DFT results

With r2SCAN+rVV10, we obtain for Cu3Al5As2Se6 [I-43m] a bulk modulus K of 75 GPa. With DFT-r2SCAN, we obtain for Nb2In4Ga [P4/mbm] a bulk modulus K of 105 GPa. With DFT-r2SCAN, we obtain for MgInF5 [C2/c] a bulk modulus K of 94 GPa. With DFT-r2SCAN, we obtain for Be2PoTe [I-42d] a bulk modulus K of 55 GPa. With r2SCAN+rVV10, we obtain for CrW2Mo2O15 [P-1] a bulk modulus K of 43 GPa. With DFT-r2SCAN, we obtain for Bi9AuNb4W4O36 [Pm] a bulk modulus K of 70 GPa. Calculations on MgNiGa [P4/nmm] with DFT-r2SCAN yield a bulk modulus K of 78 GPa. With r2SCAN+rVV10, we obtain for K7In7Al2S16 [P1] a bulk modulus K of 28 GPa.